First-principles data

At the DFT-LDA level, the (1 1 0) surface plane of zinc blende Si0.5Ge0.5 [F-43m] (hydrogen-terminated film, 4.0 Å thick) shows an electron affinity χ of 2.82 eV.
At the DFT-LDA level, PbGe3Se4 [I4/mmm] (remark: doubtful: the cell and its end members may not have kept one structure) shows a formation energy referenced to the I4/mmm phases of PbSe and GeSe of 51.38 meV atom⁻¹.
At the rSCAN level, a neutral missing sodium atom (v_Na) in C15 Pt2Na [Fd-3m] (24-atom host supercell) (remark: doubtful) shows a near-Fermi-level density of states (DOS, window half-width ≈ 0.4 eV) of 0.444 states/eV per atom.
Experiment gives TiO2 (rutile, P42/mnm) a mean surface energy of 2.2 J/m² (calorimetry). At the SCAN level, the (0 0 1) surface plane of TiO2 [Pnma] (film 18.0 angstroms in thickness) (remark: doubtful: it includes the strain energy of another functional's geometry) shows a surface energy of 0.86 J/m2.
According to DFT-LDA, a neutral La vacancy in LaYO3 [P21/m] (30-atom cell) has a mean radial displacement of the defect's first coordination shell (positive outward) of 0.235 Å and a largest displacement magnitude among host-lattice atoms of 0.731 Å.
At the PBE0@PBE level, Be3CS [P3m1] (with -1.2% equibiaxial strain parallel to (0001) in the ordered crystal's frame) shows a calculated maximum bandgap in the neighbourhood of the Fermi energy of 2.874 eV and a calculated energy separation between the highest filled and lowest empty states of 2.874 eV.
At the DFT (PBE) level, PbGe3STe2Se [Pm] shows a me* of 0.27 mₑ.
At the SevenNet-0 (machine-learned potential) level, Ti3Nb3Bi2 [R32] shows a bulk modulus B of 115 GPa.
At the DFT-LDA level, ordered In0.5Al0.5P0.25As0.75 [Cm] (remark: doubtful: it includes the strain energy of another functional's geometry) shows an E_form of -0.36 eV atom⁻¹.
According to DFT-LDA, the (1 0 0) surface plane of Al2InAsSb2 [I-4m2] (film 8.6 angstroms in thickness) has an electron affinity χ of 4.33 eV.
According to DFT (PBEsol), NiFe4 [I4/m] has a near-Fermi-level density of states (DOS, window half-width ≈ 0.2 eV) of 1.033 states/eV per atom, a DOS spin polarization near EF of -36.02 % and a max. atomic spin moment ms of 2.478 μB.
At the DFT (PBEsol) level, the (11-20) surface of HfZr2S6 [P-3m1] (7.0 Å film) shows a valence band maximum below the vacuum level of 5.58 eV.